amorphous SiO2 surface carrying 4.1 × 10¹⁴ OH/cm², band of the O-H stretch of OH bonded to Si (2 modes per cell) at the reacting site before the step O-H* + SiMe3(OMe) → O-SiMe2(OMe)* + CH4, 1.5 nm² cell by r2SCAN+rVV10 (remark: such values missed their lab check in r2SCAN+rVV10; one small patch, and a learned potential made the glass) → harmonic wavenumber of the band's lowest mode 3844 cm-1, harmonic wavenumber of the band's highest mode 3850 cm-1